Computed values

| Crystal | Theory | d(N–C) at the transition state for the bond being cleaved [angstrom] | Absolute value of the transition-state imaginary frequency, frozen slab [cm⁻¹] | net atomic Bader charges summed over the adsorbate in the transition state [e] | ΔZPE‡ (forward) [eV] |
|---|---|---|---|---|---|
| CHNC(ads) → CH(ads) + CN(ads) on mixed-terminated (Co/Si) CoSi2(110) | rev-vdW-DF2 | 2.27 | 178 | -1.45 | -0.08 |